The etch step *AsH + HF(g) → F (on 1 Ga) + *AsH-H (HF splitting its H-F bond; once the site has reacted with 1 HF) on bare GaAs(110) (1.35 nm² cell) was studied in r2SCAN+rVV10, where its product As-H bond length (new bond) equals 1.52 Å.